Simulation summary

## orthorhombic CsPbBr3
LAK results
electron effective mass m*: 0.74 m₀

## TiO2 (#137)
r2SCAN+SOC results
electron effective mass m*: 0.79 m₀
expt.: TiO2 (anatase, I41/amd): electron mass 1 m_e (smallest effective mass, slightly oxygen-deficient)